Computed values

| formula | symmetry | system | observed | functional | remark | result |
|---|---|---|---|---|---|---|
| lutetium monosulfide (LuS) | P63/mmc | (10-10) facet, 15.7 Å thick film | - | PBEsol | - | E_vac − E_F 3.71 eV |
| zinc-blende cadmium telluride | - | (110) facet, 11.5 Å thick film | ionisation energy = 5.78 eV ((110) face, photothreshold) | HSE06@PBE | - | ionisation energy 5.64 eV |
| TaNbC2 | R-3m | B replacing C, 1 of 14 replaced | - | PBEsol | - | energy of substitution 0.05 eV |
| MnFeTe2 | P-3m1 | - | - | PBEsol | without LO-TO splitting | maximum zone-center phonon frequency (no LO-TO splitting) 205 1/cm |